Simulation summary

According to BEEF-vdW, the (010) surface of Au2Ag7Ga2 (C2/m) (12.0 Å film) has a computed E<sub>g</sub> of 0.00 eV.

According to HISS+SOC, Hf3TaS2Se6 (P2/m) has a computed E<sub>g</sub> of 0.00 eV.

According to HSE06, the (010) surface of CoCu5Al4 (C2/m) (7.9 Å film) has a computed E<sub>g</sub> of 0.00 eV.

At the rVV10 level, Ge2SbTe3 (P21/m) shows a computed E<sub>g</sub> of 0.00 eV.